First-principles data

compound & case & functional & remark & Fe 2p3/2 binding energy (referenced to the vacuum level, calibrated to one measured line) [eV] \\
\hline
gaseous bis(cyclopentadienyl)iron (FeCp2) & Fe atom (bonded to 10 C), free gas-phase molecule & PBEsol ΔSCF on r2SCAN+rVV10 geometries & its calibration, in a metal, may not carry over; less sure for a transition metal in a compound & 713.26 \\